First-principles data

[LAK on r2SCAN geometries] a-InGaZnO4 at a low density of 5.24 g/cm³, O atom (bonded to 1 In, 1 Ga and 1 Zn; 3.47 Å from the defect) at an O vacancy holding two H (charge +2; as one H on metal and a hydroxyl; the missing O was bonded to 1 In, 1 Ga and 1 Zn; nearest metals Ga at 1.6 Å, Zn at 2.0 Å, Zn at 3.0 Å, In at 3.0 Å and In at 3.6 Å) (remark: such values missed their lab check; a learned potential made the glass): quadrupole coupling C_Q of ¹⁷O = 4.87 MHz